Calculated properties

yttrium orthoferrite (P6₃cm) was studied in DFT-HSE06, where its computed smallest direct band-gap energy Eg,dir equals 3.07 eV. In experiments on YFeO3 (Pnma), the band gap is 2.6 eV (n-type electrode).
CuCl2 (I-42d) was studied in r2SCAN+U, where its computed smallest direct band-gap energy Eg,dir equals 1.38 eV.
TlRbI₄ (Pnna) was studied in DFT-HSE06, where its computed smallest direct band-gap energy Eg,dir equals 2.35 eV, its ρ_calc equals 4.32 g/cc and its energy above the lowest-energy combination of other phases equals -4 meV atom⁻¹.
Within r2SCAN+rVV10, Al₃In₃Cu₄Te₁₁ (C222₁) (spin polarisation off) is found to have a computed smallest direct band-gap energy Eg,dir of 0.74 eV.
Ga₂InLaO₆ (P-31m) was studied in DFT-r2SCAN, where its computed smallest direct band-gap energy Eg,dir equals 3.87 eV.
Within DFT-HSE06, Zr₄Fe₃Li₂Na₃O₁₅ (P-62m) is found to have a computed smallest direct band-gap energy Eg,dir of 3.32 eV.
Li₄AsH (Cmc2₁) was studied in DFT-HSE06, where its computed smallest direct band-gap energy Eg,dir equals 2.34 eV and its computed band gap in the presence of spin-orbit coupling equals 2.34 eV.
CaAlO₅As (C2/c) was studied in DFT-HSE06, where its computed smallest direct band-gap energy Eg,dir equals 5.03 eV.
Within DFT-r2SCAN, AgCs (I4₁md) is found to have a computed smallest direct band-gap energy Eg,dir of 1.63 eV.
W₂Fe₄MgBa₅KRbO₁₉ (P6₃mc) was studied in DFT-HSE06, where its computed smallest direct band-gap energy Eg,dir equals 3.86 eV.
GeRu₂O₆ (Immm) was studied in DFT-r2SCAN, where its computed smallest direct band-gap energy Eg,dir equals 1.77 eV.
PaTh₃La₃O₁₃ (R3) was studied in DFT-HSE06, where its computed smallest direct band-gap energy Eg,dir equals 5.13 eV.
Within DFT-HSE06, Zr₄Sc₂O₈Se₂S (P6₃/mmc) is found to have a computed smallest direct band-gap energy Eg,dir of 2.08 eV and a computed band gap in the presence of spin-orbit coupling of 1.74 eV.
Cs2PbZnO4 (I-4) was studied in DFT-HSE06, where its computed smallest direct band-gap energy Eg,dir equals 2.39 eV and its computed band gap in the presence of spin-orbit coupling equals 2.41 eV.
Bi₃TeI₃F₄ (P3m1) was studied in DFT-HSE06, where its computed smallest direct band-gap energy Eg,dir equals 2.76 eV and its computed band gap in the presence of spin-orbit coupling equals 1.60 eV.
Within DFT-HSE06, ZnAg₅Cs₅As₄ (P2₁/m) is found to have a computed smallest direct band-gap energy Eg,dir of 2.07 eV.
CsLu(AsO4)F (Pna21) was studied in HSEsol, where its computed smallest direct band-gap energy Eg,dir equals 6.15 eV, its ρ_calc equals 5.32 g/cc and its energy above the lowest-energy combination of other phases equals -17 meV atom⁻¹.
Within DFT-HSE06, V₃TaBa₂O₃F₁₈ (R32) (spin polarisation off) is found to have a computed smallest direct band-gap energy Eg,dir of 5.85 eV and a ρ_calc of 1.40 g/cc.
HfCrBaO₆ (P-1) was studied in DFT-r2SCAN, where its computed smallest direct band-gap energy Eg,dir equals 2.39 eV.
Within r2SCANh, V₁₀Ti₃O₁₆ (R-3m) is found to have a computed smallest direct band-gap energy Eg,dir of 1.42 eV, a ρ_calc of 4.92 g/cc and an energy above the lowest-energy combination of other phases of 4 meV atom⁻¹.
ZnGeSiO5 (Pnma) was studied in DFT-r2SCAN, where its computed smallest direct band-gap energy Eg,dir equals 3.62 eV.
Within DFT-HSE06, AlPO4 (P-1) is found to have a computed smallest direct band-gap energy Eg,dir of 6.58 eV.
Within DFT-HSE06, WFe₆O₁₂ (R-3) is found to have a computed smallest direct band-gap energy Eg,dir of 3.28 eV, a ρ_calc of 6.07 g/cc and an energy above the lowest-energy combination of other phases of 71 meV atom⁻¹.
Within DFT-r2SCAN, molybdenum(V) sulfide (P1) is found to have a computed smallest direct band-gap energy Eg,dir of 1.50 eV.